Computed values

With rev-vdW-DF2, we obtain for the band of the wag of NH2 bonded to Al (mixed with the torsion of NH2 bonded to Al; 5 modes per cell) at the reacting site before the step N-H* + MoO2Cl2 → N-MoO2Cl* + HCl on (10-10) face of AlN whose topmost Al atoms each carry one NH$_2$ and whose topmost N atoms each carry one H (lateral cell size 0.9 nm²) (remark: not checked against measurements; less sure, as it couples to atoms that were held) an I$_{IR}$ per cell (E ⊥ surface) of 2.0 km/mol.